Calculated properties

At the r²SCAN level, AlLa3O6 [Cmc2_1] shows a shear modulus of 49 GPa and a Young's modulus of 130 GPa. According to r²SCAN+rVV10, R-3m As(0001) on Cmc21 WP2(010) has a work of separation of 0.519 J/m², a shortest distance across of 2.89 Å and a contact potential of -0.672 eV. According to r²SCAN+rVV10, a film of NbP (001) (I4_1md) on GeO2 (10-11) (P3_121) has a shortest distance across of 2.18 Å. According to r²SCAN+rVV10, an Ir (001) coating on TiO2 (101) (anatase type) has a spacing of 1.55 Å.